{"compound": "orthorhombic titanium niobium boride (Ti5Nb2B12)", "space_group": "No. 71", "method": "DFT-r2SCAN", "formation enthalpy [eV/atom]": -1.0}
{"compound": "orthorhombic H1 Ni1 Rb1 Se2", "space_group": "No. 42", "method": "r²SCAN+rVV10", "formation enthalpy [eV/atom]": -0.5}
{"compound": "hexagonal calcium magnesium gallium nitride (CaMg2GaN3)", "space_group": "No. 186", "method": "DFT-r2SCAN", "formation enthalpy [eV/atom]": -0.9}
{"compound": "cubic sodium hafnium rhenium hydride (NaHfReH6)", "space_group": "No. 216", "method": "DFT-r2SCAN", "formation enthalpy [eV/atom]": -0.3}
{"compound": "trigonal Cl1 I6 Sb1 Si1", "space_group": "No. 147", "method": "r²SCAN+rVV10", "formation enthalpy [eV/atom]": -0.5}
{"compound": "monoclinic potassium gold bromide (KAuBr3)", "space_group": "No. 12", "method": "DFT-r2SCAN", "formation enthalpy [eV/atom]": -1.0}
{"compound": "MnNi4H4", "space_group": "I4/m", "method": "DFT-r2SCAN", "formation enthalpy [eV/atom]": -0.1}
{"compound": "rhombohedral lutetium platinum iodide (LuPtI)", "space_group": "No. 166", "method": "r²SCAN+D3", "formation enthalpy [eV/atom]": -1.2}
{"compound": "monoclinic cesium technetium hydride (CsTcH8)", "space_group": "No. 12", "method": "DFT-r2SCAN", "formation enthalpy [eV/atom]": -0.1}
{"compound": "cubic Cs2 F6 Si1", "space_group": "No. 225", "experiment": "formation enthalpy -2801 kJ/mol (298 K)", "method": "DFT-r2SCAN", "formation enthalpy [eV/atom]": -3.4}
{"compound": "K3La(AsO4)2", "space_group": "P21", "method": "DFT-r2SCAN", "formation enthalpy [eV/atom]": -2.2}
{"compound": "hexagonal MnRu intermetallic", "space_group": "No. 194", "method": "DFT-PBE", "formation enthalpy [eV/atom]": 0.0}
{"compound": "RbKHgTe2", "space_group": "I-4m2", "method": "HSEsol", "formation enthalpy [eV/atom]": -0.7}
{"compound": "SrBeP4O12", "space_group": "C2", "method": "DFT-HSE06", "formation enthalpy [eV/atom]": -2.5}
{"compound": "tetragonal Mg3Ir3Ga2 intermetallic", "space_group": "No. 115", "method": "DFT-r2SCAN", "formation enthalpy [eV/atom]": -0.4}
{"compound": "hexagonal iron aluminum rhodium oxide (FeAlRh2O6)", "space_group": "No. 187", "method": "PBE+U", "formation enthalpy [eV/atom]": -1.7}
{"compound": "trigonal hafnium zirconium oxide (HfZrO)", "space_group": "No. 156", "method": "DFT-r2SCAN", "formation enthalpy [eV/atom]": -1.9}
{"compound": "tetragonal sodium fluoride (NaF)", "space_group": "No. 140", "experiment": "NaF (Fm-3m): formation enthalpy -571 kJ/mol (298 K)", "method": "DFT-PBE", "formation enthalpy [eV/atom]": -2.7}
{"compound": "cubic manganese iron nitride (MnFe3N)", "space_group": "No. 221", "method": "DFT-r2SCAN", "formation enthalpy [eV/atom]": -0.1}
{"compound": "monoclinic beryllium gold fluoride (BeAuF5)", "space_group": "No. 15", "method": "r²SCAN+rVV10", "formation enthalpy [eV/atom]": -2.1}
{"compound": "trigonal barium strontium tantalum oxide (Ba3SrTa2O9)", "space_group": "No. 150", "method": "DFT-r2SCAN", "formation enthalpy [eV/atom]": -3.2}
{"compound": "rhombohedral copper oxide (Cu2O3)", "space_group": "No. 167", "method": "DFT-r2SCAN", "formation enthalpy [eV/atom]": -0.6}
{"compound": "tetragonal barium palladium phosphide (BaPd2P)", "space_group": "No. 129", "method": "DFT-r2SCAN", "formation enthalpy [eV/atom]": -0.9}
{"compound": "rhombohedral Ti3Ni4 intermetallic", "space_group": "No. 148", "method": "DFT-PBE", "formation enthalpy [eV/atom]": -0.4}